Task: estimate the ωB97M-V//PBE0-D3(BJ) result for the gas-phase reaction [Ga(OMe)]2 → 2 Ga(OMe) (remark: not checked against measurements).
Answer: Gibbs energy of reaction at 700 K and 1 bar -1 kJ/mol

Q: What does ωB97M-V//PBE0-D3(BJ) give for the gas-phase reaction Fe(PF3)5 → Fe(PF3)4 + PF3 (remark: this method missed its lab check)?
A: The Gibbs energy of reaction at 700 K and 1 bar is -7 kJ/mol.